DFT results

rev-vdW-DF2 gives CH₃CH(CH₃)OH on CO-precovered Mo(110) (10.7 CO/nm²) (in-plane cell area 1.12 nm²) a longest carbon-carbon bond length in the adsorbate of 1.53 Å and an adsorbate C–O bond length of 1.44 Å.